DFT results

Formula	Space group	System	Theory	Remark	VBM depth below vacuum [eV]	experiment
MoSTe	-	ultrathin sheet	DFT (r2SCAN)	doubtful	4.5	-
MgAl2H8	-	neutral Al monovacancy (V_Al) in a sheet, cell size N_atoms = 44	DFT (r2SCAN)	doubtful	6.6	-
ordered W0.5Mo0.5STe	Cm, no. 8	ultrathin sheet, 2 layers thick	DFT (LDA)	-	5.2	-
In3P2As(11-20) slab	P3m1, no. 156	8.4 Å thick film	DFT (PBEsol)	-	5.1	-
Au4NI(1 0 0) slab	I-4m2, no. 119	3.6 Å thick film	DFT (PBEsol)	-	4.5	-
wurtzite ZnSe(10-10) slab	P63mc, no. 186	3.5 Å thick film	DFT (PBE)	-	5.8	ZnSe (F-43m): ionisation energy = 6.7 eV (approximate)
ordered GaSe0.625Te0.375	-	ultrathin sheet	PBEsol+D3(BJ)	doubtful	5.5	-
Sb2S3	C2/m, no. 12	ultrathin sheet, thickness 1 layer	PBEsol+D3(BJ)	-	6.0	-